We ran r²SCAN+rVV10 on AsH3 adsorbed on bare Si0.5Ge0.5(100), with buckled dimers (p(2×2)) (coverage 0.82 per nm², intact) (remark: one random arrangement of the alloy; at best metastable, as a reacted form is lower in r2SCAN+rVV10) and found that its shortest adsorbate–surface As–Si distance is 2.42 Å and its largest As-H bond length change upon adsorption is -0.016 Å.